Computed values

1. Ba8Pt8MoTe7O48 (P312): r²SCANh volume 15.3 Å3/atom
2. alpha-AlF3 (R-3c): r²SCAN+rVV10 calculated bandgap 9.19 eV [measured: band gap = 11.0 eV (approximate value)]
3. Pd4Se(102) (P-421c): r2SCAN work function Φ 4.95 eV
4. Sc4BiS2 (P63/mmc): r²SCAN+rVV10 magnetic moment 0.00 μ_B/atom
5. Tb3Al(110) (Pm-3m): r2SCAN work function Φ 2.69 eV
6. CsAg2BiS3(100) (P21/c): r²SCAN+rVV10 surface energy 0.27 J m⁻²
7. Nb2NiP (P21/m): r2SCAN volume 14.4 Å3/atom
8. Sc16CrGe15O56 (R-3m): r2SCAN volume 10.1 Å3/atom
9. SrZr63 (Im-3m): r2SCAN (remark: the magnetic order is undecided) highest magnetic moment on any atom 0.30 μB, magnetisation μ0M 0.01 T, magnitude of the spin polarization at the Fermi level 12 %, energetic preference for ferromagnetism over the lowest-lying alternative ordering -3 meV per magnetic atom
10. Fe7Al12 (P-1): r2SCAN shear modulus 74 GPa, Young's modulus E 186 GPa
11. CdAs (Pbca): HSE06 calculated Eg (direct) 0.85 eV, calculated Eg^SOC 0.62 eV
12. Y2AgSe (P63/mmc), elements: metals: r2SCAN E_form of the lowest-energy stoichiometric antisite pair 2.91 eV
13. Ta2Ru3Sn2 (R3m): r2SCAN formation energy per atom -0.39 eV atom⁻¹
14. Cu2HgGeSe2S2 (C2), (100) surface: r2SCAN ionization energy 5.01 eV
15. LaTa3O9 (Cmcm): r²SCAN+rVV10 magnetic moment 0.00 μ_B/atom
16. Nb6RhAu (Pm-3): r2SCAN magnetic moment 0.00 μ_B/atom
17. MoRu4Al3 (P4/mmm): r2SCAN magnetic moment 0.00 μ_B/atom
18. chalcopyrite-type CuInTe2: HSE06+D3 formation energy per atom -0.33 eV atom⁻¹ [measured: formation enthalpy = -107.1 kJ/mol]
19. scheelite-type CsTcO4 (I41/a): r2SCAN mass density 3.83 g/cm³, energy relative to the most stable decomposition products 5 meV per atom, cohesive energy per atom 4.89 eV atom⁻¹
20. TaV3C (Pnma), point defect Be_i: r2SCAN volume change on inserting one Be atom 11.0 Å3, ΔM_tot of the cell on adding one Be atom 0.00 μB
21. maslovite (BiPtTe): r²SCAN+rVV10 E_form of the lowest-energy stoichiometric antisite pair 0.22 eV
22. CaAg2 (P63/mmc): r2SCAN bulk modulus 61 GPa
23. Mg3NiGa3 (C2/m): r2SCAN bulk modulus 67 GPa
24. LaNb3O9 (Cmcm): r2SCAN shear modulus 42 GPa, Young's modulus E 113 GPa